{"compound": "(101)-oriented α-cristobalite SiO2 with a single-silanol surface concentration of 4.9 × 10¹⁴ cm⁻²", "system": "surface O atom (bonded to H and Si, and to Ge of the adsorbate; donating an H bond to O; level with the adsorbate-free surface's top heavy atom) beside intact adsorbed GeCl2, 0.61 nm⁻² coverage", "method": "r2SCAN ΔSCF on r2SCAN+rVV10 geometries", "remark": "its lab check passed, but had no case like this", "O 1s core ionization energy (relative to the vacuum level of the surface with no adsorbate, calibrated using one experimental peak) [eV]": 539.28, "XPS chemical shift of O 1s from the substrate component [eV]": 1.31, "initial-state contribution to the O 1s core-level shift relative to the substrate peak [eV]": 1.40, "final-state contribution to the O 1s core-level shift relative to the substrate peak [eV]": -0.09}